r2SCAN run on tantalum boride (Ta3B4) (Immm), (001) slab finished: work function = 4.14 eV
r2SCAN run on tungsten silicide (W2Si3) (I4/mmm), (105) slab finished: work function = 4.65 eV
r2SCAN run on B3C17 (R-3), (21-31) slab finished: work function = 4.87 eV
r2SCAN run on Ta-W-Mo-Al compound TaWMoAl (Pmmm), (211) slab finished: work function = 4.21 eV
r2SCAN run on ordered Ba0.5Sr0.5Cu (Pmmn), (001) slab finished: work function = 2.38 eV
r2SCAN+rVV10 run on SiB6CP6 (R3m), (11-20) slab finished: work function = 5.27 eV
r2SCAN run on scandium magnesium silicide (ScMg2Si2) (P4/mbm), (101) slab finished: work function = 3.95 eV
r2SCAN run on Ti-Co-Be-Al compound Ti2CoBeAl2 (Cmcm), (010) slab finished: work function = 3.79 eV
r2SCAN run on Li-Pt-Al compound LiPtAl2 (Fm-3m), (110) slab finished: work function = 3.73 eV
r2SCAN run on La6Rh5 (P-31c), (10-11) surface finished: work function = 2.70 eV
r2SCAN+rVV10 run on Pt2ZnAl (P4/mmm), (221) surface finished: work function = 4.55 eV
r2SCAN run on palladium boride (Pd3B) (P21/c), (001) slab finished: work function = 4.75 eV